At the PBEsol at r2SCAN's lattice level, the H_i-Mg_Hf associate in polar orthorhombic HfO2 (Pca21) (C1 geometry, q = -1) shows a bond length H-O (at the defect) of 0.987 Å and a distance H···O (to the nearest acceptor that the defect's H faces) of 2.041 Å.